Computed values

BeMnAl2O6 (P-1)
functional: r²SCAN+U, Reuss's bound at 300 K
Reuss bulk modulus at 300 K by r2SCAN+U: 217 GPa

AlCr(BO3)2 (R-3)
functional: r²SCAN+U, Reuss's bound at 300 K
Reuss bulk modulus at 300 K by r2SCAN+U: 205 GPa

zincochromite (zinc chromite)
functional: r²SCAN+U, Reuss's bound at 300 K
Reuss bulk modulus at 300 K by r2SCAN+U: 192 GPa
lab value: bulk modulus 183.1 GPa (spinel)

FeAl3O6 (R3)
functional: r²SCAN+U, Reuss's bound at 300 K
Reuss bulk modulus at 300 K by r2SCAN+U: 235 GPa

potassium ferrite (I-42d)
functional: r²SCAN+U, Reuss's bound at 300 K
Reuss bulk modulus at 300 K by r2SCAN+U: 53 GPa

NiHfCl6 (R-3)
functional: r²SCAN+U, Reuss's bound at 300 K
Reuss bulk modulus at 300 K by r2SCAN+U: 25.4 GPa